Computed values

| crystal | symmetry | theory | heat of formation [eV atom⁻¹] |
|---|---|---|---|
| NiTiNa2H6 | P4/mmm, no. 123 | GGA-PBEsol | -0.2 |
| Nb3Ga3Si2O13 | P-62m, no. 189 | r²SCAN | -2.4 |
| lithium magnesium germanate | P2/c, no. 13 | r²SCAN | -2.3 |
| SnInRh3Sb | P-6m2, no. 187 | r²SCAN | -0.5 |